Task: estimate the vdW-DF2 result for orthorhombic intermetallic CoCuInBi (010) (#26) (16.4 Å film).
Answer: vacuum work function 4.34 eV